DFT results

Q: What does LDA give for NaSbO2 in C2/c?
A: The calculated band gap E_g is 1.36 eV.

Task: estimate the vdW-DF-cx result for ordered Sc0.5In0.5N in Cm.
Answer: calculated band gap E_g 1.42 eV